aqueous complexation reaction [Ga(H2O)6]³⁺ + F⁻ = [GaF(H2O)5]²⁺ + H2O by ωB97M-V/SMD//B3LYP-D4 with 12 explicit outer waters (remark: this method missed its lab check; the method's mean absolute error on like measurements is 1.8 log units) -> base-10 logarithm of the binding constant K at 25 °C 6.8, ΔG°_rxn(25 °C) -38.8 kJ/mol
step from cyclo[CCHCH(O)CHCHCH]* and O* (initial state) to cyclo[CCCH(O)CHCHCH]* and OH* (final state) on the Rh(211) facet by rev-vdW-DF2 (remark: not checked against measurements) -> ΔEr (each adsorbed species calculated separately) -0.54 eV
amorphous SiO2 with 4.1 Si-CH3 per nm², reaction BuSH → SBu* + H* (by S-H scission, opening one of the surface's Si-O bonds; BuSH = butanethiol), 1.45 nm² cell by r2SCAN+rVV10 (remark: may include the release of crowding strain; one patch of a glass that a learned potential made; the slab may have a lower form) -> r(H–O) for the bond formed, product structure 0.97 Å, r(S–Si) for the bond formed, product structure 2.11 Å
baddeleyite-type hafnium oxide, point defect Ni(Hf), charge -1, spin 1/2, about C1 symmetry, nucleus: O with 1 Ni at 1.86 Å and 2 Hf at 2.06 to 2.11 Å, 1.86 Å from the atom with the most spin by PBEsol on HSE06 geometries (remark: the ground state is unsure) -> ¹⁷O isotropic hyperfine coupling constant -5.45 MHz, anisotropic ¹⁷O hyperfine coupling constant b (A∥ = a + 2b) 1.26 MHz, electric quadrupole interaction constant eQV_zz/h of O-17 -5.91 MHz, site spin magnetisation (Voronoi-cell integration) -0.008 electrons
InGaZnO4 with an amorphous structure, In atom (bonded to 5 O; 3.30 Å from the defect) at interstitial H (charge +1; as a hydroxyl; nearest metals Ga at 2.5 Å, In at 2.6 Å, In at 2.8 Å, Zn at 2.8 Å and Ga at 2.8 Å) by r2SCAN (remark: such values missed their lab check, which had only other elements; a learned potential made the glass) -> quadrupole coupling constant C_Q of ¹¹⁵In 226 MHz, electric field gradient asymmetry parameter 0.07
a 5-layer stack of WS2 in AbA CaC AbA BaB AcA stacking, sites lettered from the bottom, anions in capitals by LDA (remark: not checked against measurements) -> absolute VBM position (referenced to the vacuum above) -5.373 eV, E_CBM − E_vac (top side) -4.425 eV
non-crystalline In-Ga oxide of metal composition In:Ga = 1:1, O atom (bonded to 3 In and 1 Ga; 2.74 Å from the defect) at an O vacancy holding one H (charge +1; as H on metal; the missing O was bonded to 3 In and 1 Ga; nearest metals Ga at 1.9 Å, In at 2.2 Å, In at 2.5 Å, In at 2.8 Å and In at 3.2 Å) by HSE06 on r2SCAN geometries (remark: such values missed their lab check; a learned potential made the glass) -> oxygen-17 quadrupolar coupling C_Q -1.42 MHz
carbon (C) (Fd-3m), point defect Se(C), +2 charge state, 1 × 10²⁰ defects per cm³, excluding phonon scattering by free carriers by HSE06 (partly with r2SCAN force constants) + T-matrix and Boltzmann transport (remark: the same calculation in r2SCAN missed its lab check on dopants that give free carriers; from a small supercell, whose images affect the defect strongly) -> mode-averaged phonon-defect scattering rate at 4 THz with only the interatomic force constants (IFCs) perturbed 0.057 ns⁻¹, mode-averaged phonon-defect scattering rate at 6 THz with only the interatomic force constants (IFCs) perturbed 0.31 ns⁻¹, mode-averaged phonon-defect scattering rate at 8 THz with only the interatomic force constants (IFCs) perturbed 1.1 ns⁻¹, mode-averaged phonon-defect scattering rate at 12 THz with only the interatomic force constants (IFCs) perturbed 7.2 ns⁻¹, mode-averaged phonon-defect scattering rate at 16 THz with only the interatomic force constants (IFCs) perturbed 49 ns⁻¹, mode-averaged phonon-defect scattering rate at 24 THz with only the interatomic force constants (IFCs) perturbed 62 ns⁻¹
amorphous In-Ga-Zn oxide (In:Ga:Zn = 3:1:1), O atom (bonded to 2 In, 1 Ga and 1 Zn at 1.87 to 2.35 Å), defect-free, quenched sample 2 by LAK on r2SCAN geometries (remark: such values missed their lab check; a learned potential made the glass) -> oxygen-17 quadrupolar coupling C_Q 2.55 MHz
bare β-Si3N4(0001), reaction ZnEt2 → ZnEt* + Et* (dissociative adsorption), 1.50 nm² cell by r2SCAN+rVV10 -> E_HOMO (slab, vs. vacuum, before reaction) -6.21 eV, position of the initial slab's lowest empty electronic state relative to E_vac -3.33 eV, change in the cell's outward dipole (with the products adsorbed, from the surface before the step) 0.25 e Å
amorphous indium gallium zinc oxide with an atomic ratio of In:Ga:Zn = 5:1:6, O atom (bonded to 2 In and 2 Zn at 1.89 to 2.57 Å), non-defective cell, melt-quench realization 4 by HSE06 on r2SCAN geometries (remark: such values missed their lab check; a learned potential made the glass) -> oxygen-17 quadrupolar coupling C_Q -2.45 MHz
bare W(110), reaction Hf(NMe2)4 → Hf(NMe2)3* + NMe2* (Hf(NMe2)4 = tetrakis(dimethylamido)hafnium) at a full inhibitor layer of 3-hexyne (bound by hexyne → C6H9* + ½ H2; 3.4 per nm²), less one molecule per cell,, 1.48 nm² cell by r2SCAN+rVV10 -> Bader charge of the reacting W atom at the transition state -0.02 e, Bader charge of the reacting Hf atom at the transition state 2.33 e, Bader charge of the reacting N atom at the transition state -1.18 e